Calculated properties

| Crystal | Functional | Result |
|---|---|---|
| cubic ZnSe(110) grown on hexagonal SrTa₄O₁₁(11-20) | r2SCAN+rVV10 | closest atomic contact across the interface 1.88 Å |
| orthorhombic NiSb₂(010) grown on SiC(110) (F-43m) | r2SCAN+rVV10 | closest atomic contact across the interface 2.11 Å; interface dipole -0.583 eV |